Simulation summary

We ran SCAN on K4NaLiB2P4 [No. 8] (under 3 GPa) and found that its effective mass of electrons is 0.93 mₑ.
We ran optPBE-vdW on C5H5NTe3 [No. 2] and found that its effective mass of electrons is 1.07 mₑ.
We ran r2SCAN meta-GGA on RbIBr2 (rubidium dibromoiodide) [No. 166] (+1.2% uniaxial strain parallel to [0001]) and found that its effective mass of electrons is 0.85 mₑ.
When the lithium nickel bromide Li2NiBr5 [No. 8] (under biaxial strain of +1.6% in the (010) plane, other dimensions fixed) is calculated with DFT (PBEsol) (remark: doubtful: the gap is so narrow that the bands may be inverted), the effective mass of electrons is 0.54 mₑ.
When InAlTe2 [I-42d] is calculated with DFT-LDA, the effective mass of electrons is 0.31 mₑ.
We ran DFT-LDA on Mg4HgPbSe4Te2 [Cm] (+3% biaxial strain in the (010) plane) and found that its effective mass of electrons is 0.22 mₑ.
When ordered Si0.5Ge0.5O2 [No. 82] (strained +5.4% in shear between [100] and [001]) is calculated with DFT (PBEsol), the effective mass of electrons is 0.55 mₑ.
We ran DFT (PBEsol) on Fe4Sb4Se3S [P1] (at 10 GPa) and found that its effective mass of electrons is 0.81 mₑ.
We ran r2SCAN meta-GGA on the lithium mercury aluminum selenide LiHg2AlSe4 [No. 121] and found that its effective mass of electrons is 0.13 mₑ.
When CH4N2O [No. 62] is calculated with OFR2, the effective mass of electrons is 0.96 mₑ.
We ran r2SCAN+rVV10 on C3H3N7S3 [No. 2] (under 1.5 GPa) (remark: doubtful) and found that its effective mass of electrons is 1.05 mₑ.
When C7H8N4Te [No. 4] is calculated with rVV10 (remark: doubtful), the effective mass of electrons is 4.48 mₑ.
We ran GLLB-SC on the beryllium cadmium mercury selenide BeCdHgSe3 [No. 156] (under biaxial strain of +0.5% in the (0001) plane) and found that its effective mass of electrons is 0.09 mₑ.
When AgCuMgSiSe4 [I-4] is calculated with r2SCAN meta-GGA, the effective mass of electrons is 0.16 mₑ.
When C8H2Cl4O4 [C2/m] (at 4.5 GPa) is calculated with r2SCAN+rVV10 (remark: doubtful), the effective mass of electrons is 1.96 mₑ.
We ran GLLB-SC on AlGaTeSSe [Pc] (+2.25% shear strain between [100] and [010]) and found that its effective mass of electrons is 1.03 mₑ.
When the potassium thallium zinc arsenide KTlZn2As2 [No. 164] (in the KTlZn2P2 lattice) is calculated with vdW-DF-cx, the effective mass of electrons is 0.30 mₑ.
We ran HSE06 hybrid DFT on Li2AlGaSSe3 [No. 1] and found that its effective mass of electrons is 0.30 mₑ.
We ran HSE06+D3 on CHCl3 [P63] (at 8 GPa) and found that its effective mass of electrons is 0.98 mₑ.
When CdI2-type ytterbium(II) iodide is calculated with HSE06+D3 (remark: doubtful: two programs disagree under rVV10), the effective mass of electrons is 0.56 mₑ.
We ran HSE06 hybrid DFT on Cs3MoO3H3 [R3] (on the lattice of Cs3MoO3F3) and found that its effective mass of electrons is 0.99 mₑ.
When the tin zirconium oxide SnZrO3 [No. 99] (-0.5% uniaxial strain parallel to [110]) is calculated with r2SCAN meta-GGA, the effective mass of electrons is 0.33 mₑ.
When LiBr (lithium bromide) [No. 186] (under 3 GPa) is calculated with DFT (PBEsol), the effective mass of electrons is 0.39 mₑ.
When the potassium barium tantalum oxide K2BaTa2O7 [No. 139] is calculated with r2SCAN+rVV10, the effective mass of electrons is 0.46 mₑ.
We ran DFT-LDA on GaAl7P2As6 [No. 6] (under biaxial strain of +1% in the (100) plane) and found that its effective mass of electrons is 0.28 mₑ.
When PSiF7 [P-1] is calculated with r2SCAN+rVV10+SOC (remark: doubtful), the effective mass of electrons is 2.53 mₑ.
We ran DFT-LDA on chalcopyrite silver aluminum selenide and found that its effective mass of electrons is 0.12 mₑ.
When CsK3S2 [P-4m2] is calculated with LDA (VWN), the effective mass of electrons is 0.34 mₑ.
We ran GLLB-SC on As2O3 (arsenic trioxide) [No. 160] (-2% uniaxial strain parallel to [1-100]) and found that its effective mass of electrons is 0.47 mₑ.
When C16H11IO [No. 1] is calculated with r2SCAN+D3(BJ) (remark: doubtful), the effective mass of electrons is 5.08 mₑ.
When SrAgTeCl [No. 129] is calculated with r2SCAN meta-GGA, the effective mass of electrons is 0.25 mₑ.
When GeBi4S7 [No. 8] is calculated with DFT-LDA, the effective mass of electrons is 0.20 mₑ.